First-principles data

ScTiRh₂ intermetallic (#123); DFT (r2SCAN); maximum ρλ over the transport axes: 12.3 ×10⁻¹⁶ Ω m²
BaCuP (Cmcm); r2SCAN+rVV10; density of states at the Fermi level: 0.008 per eV per atom
Li2VF5·H2O (P-1); r2SCAN+U; magnetic moment: 0.18 μ_B/atom
ZnTa2O6 (P42/mnm); DFT (r2SCAN); bulk modulus of elasticity: 205 GPa
pseudocubic Si₃P₄ (#215); r2SCAN shifted to the HSE06 gap; linear absorption coefficient (direct transitions, 589 nm): 5.1 per μm; ideal solar cell efficiency η (thickness L = 0.5 μm, direct absorption): 25.1 %
ordered RbSe₀.₅S₀.₅ (#63); r2SCAN+rVV10; electron effective mass along the b axis: 0.41 m_0; a-axis electron effective mass: 0.83 m_0; electron m* (∥ c): 1.2 m_0
Lu2Br3 (C2/m); r2SCAN+rVV10; energy above hull (E_hull): 27 meV per atom; cohesion energy: 4.35 eV atom⁻¹; calculated density: 6.58 g/cm³
MgTi11O20 (Pm); r2SCAN+U shifted to the HSE06 gap; refractive index n at 52° from [100] (λ = 589 nm): 1.78; b-axis refractive index at 589 nm: 1.98; refractive index at 589 nm at 32° to the c axis: 2.18
Li₃Y₃ZrSe₈ (lithium yttrium zirconium selenide) (#166); DFT (r2SCAN); Zr–Se nearest-neighbor distance: 2.72 Å; Li–Se nearest-neighbor distance: 2.82 Å; Y–Se nearest-neighbor distance: 2.85 Å
RbHg₂InBr₈ (rubidium mercury indium bromide) (#2); r2SCAN+rVV10; 4p-projected electron count per Rb site in the occupied bands: 6.0; mean energy of the filled rubidium 4p states measured from the valence band edge: -9.36 eV; 5d-projected electron count per Hg site in the occupied bands: 10; mean energy of the filled mercury 5d states measured from the valence band edge: -5.75 eV; 5s-projected electron count per In site in the occupied bands: 0.9; mean energy of the filled indium 5s states measured from the valence band edge: -5.83 eV
Nb₅VRh₂ intermetallic (#115); DFT (r2SCAN); density of states at the Fermi level: 0.57 per eV per atom
C₃H₁₀CdCl₂O₂S (#33); r2SCAN+rVV10; effective mass of holes in the c direction: 3.8 m_0; hole effective mass along [100]: 24 m_0
C14H8Cl2N4O2 (C2/m); r2SCAN+rVV10; electron effective mass at 3° from the normal to the bc plane: 1.9 m_0; electron effective mass along the b axis: 2.0 m_0; electron effective mass me* at 3° from c: 20 m_0
BaIr₂Ga₂B (barium iridium gallium boride) (#123); DFT (r2SCAN) (remark: metallic, and in good metals electrons carry most of the heat); bulk/shear modulus ratio: 2.29; longitudinal speed of sound: 3.84 km/s; transverse speed of sound: 2.02 km/s; average acoustic velocity: 2.25 km/s; Debye temperature θD: 255 K; minimum lattice contribution to the thermal conductivity: 0.63 W m⁻¹ K⁻¹
RbLiHgF₄ (rubidium lithium mercury fluoride) (#11); r2SCAN with spin–orbit coupling; valence-band spin splitting Δv: 0.00 meV; valence-band spin-splitting strength αv: 0.00 eV Å; conduction-band spin splitting Δc: 0.00 meV; spin-splitting coefficient αCB: 0.00 eV Å
C₄H₁₀CuIN₂ (#12); r2SCAN+rVV10; main component Vzz of the EFG tensor at N: -7.79 ×10²¹ V/m²; ηQ(N): 0.16; size of the N NMR quadrupolar coupling CQ: 3.85 MHz; N NQR frequency ν_NQR (highest line): 3.04 MHz; main component Vzz of the EFG tensor at Cu: 5.31 ×10²¹ V/m²; ηQ(Cu): 0.95
Sr4Ga3Ge (Pmm2); DFT (r2SCAN); volume per atom: 30.6 Å^3/atom
YInV2O8 (I-4m2); DFT (r2SCAN); calculated density: 4.70 g/cm³
Fe₄Pd₅Pt intermetallic (#123); DFT (r2SCAN); CIELAB lightness L*: 84; color coordinate a*: 1; colour coordinate b*: 3; CIELAB chroma: 4
CH₂O₂·HF (#62); r2SCAN+rVV10; 2p-projected electron count per C site in the occupied bands: 2.0; mean energy of the filled carbon 2p states measured from the valence band edge: -5.53 eV; 1s-projected electron count per H site in the occupied bands: 0.5; mean energy of the filled hydrogen 1s states measured from the valence band edge: -6.08 eV; 2p-projected electron count per O site in the occupied bands: 4.7; mean energy of the filled oxygen 2p states measured from the valence band edge: -3.20 eV
Cu₃ZnP₄O₁₄ (#14); hybrid DFT (HSE06); computed VBM–CBM gap: 3.93 eV
Pt₂ZnGa₃ intermetallic (#26); DFT (r2SCAN); computed VBM–CBM gap: 0.00 eV
HgGaAlS₄ (mercury gallium aluminum sulfide) (#82); DFT (r2SCAN); ab-plane effective electron mass: 0.21 m_0; electron m* (∥ c): 0.34 m_0
SrNiCu2 (R-3m); DFT (r2SCAN); volume per atom: 19.1 Å^3/atom
CuPdSe₃ (copper palladium selenide) (#11); DFT (r2SCAN); CIELAB lightness L*: 82; color coordinate a*: -4; colour coordinate b*: 5; CIELAB chroma: 6
TiPdAl₅ intermetallic (#123); DFT (r2SCAN); B0: 118 GPa
V12IrGa3 (Pmmm); DFT (r2SCAN); 4p-projected electron count per Ga site in the occupied bands: 2.7; DOS-weighted average of E − EF over occupied Ga 4p states: -2.92 eV
YPt₂Ge (yttrium platinum germanide) (#63); DFT (r2SCAN); average interband contribution to Im(ε) in the 800–2500 nm range: 20
CaTi₂Pt₂ intermetallic (#139); DFT (r2SCAN); main component Vzz of the EFG tensor at Ca: 1.69 ×10²¹ V/m²; ηQ(Ca): 0.00; size of the Ca NMR quadrupolar coupling CQ: 1.66 MHz; Ca NQR frequency ν_NQR (highest line): 0.357 MHz; main component Vzz of the EFG tensor at Ti: 3.36 ×10²¹ V/m²; ηQ(Ti): 0.00
CaNpCl6 (R-3); r2SCAN+rVV10; me* (DOS): 11 m_0; conduction band effective density of states Nc at 300 K: 9.6e+20 per cm³; splitting between the lowest CB and the next like-spin CB: 0.00 eV; absolute energy difference between the majority- and minority-spin conduction band edges: 0.54 eV; mh: 14 m_0; hole density-of-states effective mass: 11 m_0
SrAgS₂O₈ (#2); DFT (r2SCAN); hole effective mass at 16° from the normal to the bc plane: 5.3 m_0; hole mass mh at 16 degrees from [11−1]: 6.3 m_0; hole mass mh at 5 degrees from [111]: 15 m_0
Sc3HfSi8 (Pmm2); DFT (r2SCAN); stiffness coefficient c44: 91.7 GPa; stiffness coefficient c55: 102 GPa; stiffness coefficient c66: 118 GPa